Calculated properties

* Na2CoAuH6 in P-3m1: r2SCAN + spin-orbit coupling valence-band spin splitting 0.00 meV, VB spin-splitting coefficient α 0.00 eV Å, spin splitting Δ_CB 0.00 meV, conduction-band spin-splitting coefficient α 0.00 eV Å
* BaCdPoO in P63mc: r2SCAN + spin-orbit coupling valence-band spin splitting 0.00 meV, spin splitting Δ_CB 67 meV, conduction-band spin-splitting coefficient α 1.7 eV Å
* P2S8Zn3 in P-3m1: r2SCAN + spin-orbit coupling valence-band spin splitting 0.00 meV, VB spin-splitting coefficient α 0.00 eV Å, spin splitting Δ_CB 0.00 meV, conduction-band spin-splitting coefficient α 0.00 eV Å
* C2H4N6O in Pnn2: r2SCAN + spin-orbit coupling valence-band spin splitting 0.00 meV, spin splitting Δ_CB 0.00 meV
* F6GaNb in P312: r2SCAN + spin-orbit coupling valence-band spin splitting 0.00 meV, spin splitting Δ_CB 18 meV, conduction-band spin-splitting coefficient α 0.11 eV Å
* O6Ra2Sc2Sr in I4/mmm: r2SCAN + spin-orbit coupling valence-band spin splitting 0.00 meV, VB spin-splitting coefficient α 0.00 eV Å, spin splitting Δ_CB 0.00 meV, conduction-band spin-splitting coefficient α 0.00 eV Å
* AlIrZnZr in F-43m: r2SCAN + spin-orbit coupling valence-band spin splitting 0.00 meV, spin splitting Δ_CB 8 meV, conduction-band spin-splitting coefficient α 0.20 eV Å
* Au2S2Sr in I4_1/amd: r2SCAN + spin-orbit coupling valence-band spin splitting 0.00 meV, VB spin-splitting coefficient α 0.00 eV Å, spin splitting Δ_CB 0.00 meV, conduction-band spin-splitting coefficient α 0.00 eV Å
* Ba2FLa3O12Si3 in P6_3/m: r2SCAN + spin-orbit coupling valence-band spin splitting 0.00 meV, VB spin-splitting coefficient α 0.00 eV Å, spin splitting Δ_CB 0.00 meV, conduction-band spin-splitting coefficient α 0.00 eV Å
* Cl6IrLiRb2 in P-3m1: r2SCAN + spin-orbit coupling valence-band spin splitting 0.00 meV, VB spin-splitting coefficient α 0.00 eV Å, spin splitting Δ_CB 0.00 meV, conduction-band spin-splitting coefficient α 0.00 eV Å
* C7H6AuCl3N2 in Cc: r2SCAN + spin-orbit coupling valence-band spin splitting 0.00 meV, spin splitting Δ_CB 2 meV
* H2SSeSi in P1: r2SCAN + spin-orbit coupling valence-band spin splitting 1 meV, VB spin-splitting coefficient α 0.09 eV Å, spin splitting Δ_CB 0.00 meV
* Br2ClCsCu2 in Cmcm: r2SCAN + spin-orbit coupling valence-band spin splitting 0.00 meV, VB spin-splitting coefficient α 0.00 eV Å, spin splitting Δ_CB 0.00 meV, conduction-band spin-splitting coefficient α 0.00 eV Å
* C16H26Cl2N4O4Pt in P-1: r2SCAN + spin-orbit coupling valence-band spin splitting 0.00 meV, VB spin-splitting coefficient α 0.00 eV Å, spin splitting Δ_CB 0.00 meV, conduction-band spin-splitting coefficient α 0.00 eV Å
* Ba2BiO6Tl in C2/m: r2SCAN + spin-orbit coupling valence-band spin splitting 0.00 meV, VB spin-splitting coefficient α 0.00 eV Å, spin splitting Δ_CB 0.00 meV, conduction-band spin-splitting coefficient α 0.00 eV Å
* C8H5FeNO2 in P2_12_12_1: r2SCAN + spin-orbit coupling valence-band spin splitting 6 meV, spin splitting Δ_CB 0.00 meV
* AlAs2Li3Mo2O14 in P-1: r2SCAN + spin-orbit coupling valence-band spin splitting 0.00 meV, VB spin-splitting coefficient α 0.00 eV Å, spin splitting Δ_CB 0.00 meV, conduction-band spin-splitting coefficient α 0.00 eV Å
* C13H8Cl2O in C2/c: r2SCAN + spin-orbit coupling valence-band spin splitting 0.00 meV, VB spin-splitting coefficient α 0.00 eV Å, spin splitting Δ_CB 0.00 meV, conduction-band spin-splitting coefficient α 0.00 eV Å
* Y2InSbO7 in Imma: r2SCAN + spin-orbit coupling valence-band spin splitting 0.00 meV, VB spin-splitting coefficient α 0.00 eV Å, spin splitting Δ_CB 0.00 meV, conduction-band spin-splitting coefficient α 0.00 eV Å
* NaGaCl4 in P212121: r2SCAN + spin-orbit coupling valence-band spin splitting 3 meV, spin splitting Δ_CB 0.00 meV
* AlGaO3 in Pna2_1: r2SCAN + spin-orbit coupling valence-band spin splitting 0.00 meV, spin splitting Δ_CB 0.00 meV
* C10H21ClCuN3Si in P-1: r2SCAN + spin-orbit coupling valence-band spin splitting 0.00 meV, VB spin-splitting coefficient α 0.00 eV Å, spin splitting Δ_CB 0.00 meV, conduction-band spin-splitting coefficient α 0.00 eV Å
* C4H8F2O6Pb2S2 in C2/c: r2SCAN + spin-orbit coupling valence-band spin splitting 0.00 meV, VB spin-splitting coefficient α 0.00 eV Å, spin splitting Δ_CB 0.00 meV, conduction-band spin-splitting coefficient α 0.00 eV Å
* CdCs2HP in P2_1/m: r2SCAN + spin-orbit coupling valence-band spin splitting 0.00 meV, VB spin-splitting coefficient α 0.00 eV Å, spin splitting Δ_CB 0.00 meV, conduction-band spin-splitting coefficient α 0.00 eV Å